Compound & Symmetry & System & Theory & Remark & Work function [eV] \\
\hline
Zr5Ru4Cu & P4/mmm & (110) surface, 9.1 Å film & r²SCAN+SOC & - & 4.20 \\
(010) RhSnY2 surface & #11 & 3.9 Å thick & r²SCAN+SOC & - & 3.59 \\
(10-10) ScZr8 surface & #191 & 22.3 Å thick & HSE12 & - & 4.36 \\
(001) Ag2Cu7 surface & #71 & 12.5 Å thick & DFT-PBEsol & - & 4.27 \\
RuIr & P-6m2 & (11-20) surface, 5.4 Å film & DFT-PBEsol & - & 4.79 \\
Hf2Se6Ta & - & neutral vacancy on the selenium sublattice (next to 3 Hf) in a sheet, calculated in a cell of 27 atoms & rMS-RPBEl & doubtful & 4.82 \\
(010) SbSnTi surface & #70 & 12.1 Å thick & DFT (r2SCAN) & - & 4.06 \\
(11-20) Co2Ni7 surface & #162 & 8.5 Å thick & DFT (LDA) & - & 4.88 \\
Cl2GeY2 & - & neutral chlorine antisite on the germanium site in a sheet, calculated in a cell of 45 atoms & vdW-DF3-opt1 & - & 4.03 \\
(110) AlSe2Y4 surface & #63 & 7.6 Å thick & DFT-PBEsol & - & 3.23 \\
(100) CuPd2Zr surface & #59 & 4.6 Å thick & DFT (r2SCAN) & - & 4.52 \\
(10-10) Cu3Ni6SbSn2 surface & #164 & 10.8 Å thick & r²SCAN+rVV10 & - & 4.71 \\
Pt2PdIn4 & R-3m & (10-11) surface, 10.8 Å film & HISS & - & 4.05 \\
VWMo2Si8 & Cmm2 & (010) surface, 3.9 Å film & MGGAC & - & 4.69 \\
INU & - & 2D sheet & N12 & doubtful & 3.87 \\
(100) AlCaPdSi2 surface & #119 & 4.1 Å thick & N12 & - & 3.59 \\
MoRu6 & - & (001)-oriented film, ~12 Å thick ({210} of the parent cubic lattice), outermost Ru replaced by Fe & DFT (r2SCAN) & - & 4.13 \\
AlB2-type BaGa2 & P6/mmm & (11-20) surface, 4.4 Å film & hybrid DFT (HSE06) & - & 2.62 \\
Zr2SeTe3 & P-3m1 & sheet, 3 layers & r²SCAN+D3(BJ) & - & 5.06 \\
Cr2CoB2 & P4/mbm & (101) surface, 9.1 Å film & DFT (r2SCAN) & - & 4.12 \\
Ca3Sr4 & - & (110)-oriented film, ~10 Å thick ({110} of the parent cubic lattice) & BEEF-vdW & - & 2.75 \\
(100) FePd3 surface & #139 & 7.7 Å thick & hybrid DFT (HSE06) & - & 4.68 \\
(110) NRhZr3 surface & #63 & 12.5 Å thick & MGGAC & - & 3.41 \\
Sc2Co2Zn & Immm & (100) surface, 11.8 Å film & DFT-PBEsol & - & 3.86 \\